Calculated properties

## CrNbF$_{6}$ (space group P4/mmm)
vdW-DF2 results
net moment: 0.20 μB per atom

## Fe2PdNi6, (001) film, about 7 Å thick (on the ordered crystal's own axes), with Co for the outermost Ni
LDA results
net moment: 1.35 μB per atom

## Ta2W, (110) film, about 9 Å thick ({611} on the underlying cubic axes), with Mn for the outermost W
PBEsol results
net moment: 0.30 μB per atom

## TiPd3Zn2 (space group P4/mmm), (110) surface, 8.1 Å film
r2SCAN+D3(BJ)-ATM results
net moment: 0.18 μB per atom

## Ta$_{2}$CrSe$_{6}$ (space group C2/m)
r2SCAN+rVV10 results
net moment: 0.28 μB per atom

## Fe3Ga, (10-10) film, about 13 Å thick, with Ni for the outermost Fe
HSE06 results
net moment: 1.90 μB per atom

## Rh2CoAl (space group Fm-3m), (110) surface, 8.3 Å film
r2SCAN results
net moment: 0.77 μB per atom

## Co$_{3}$Ni (100) (space group I4/mmm), 7.0 Å film
BLYP results
net moment: 1.47 μB per atom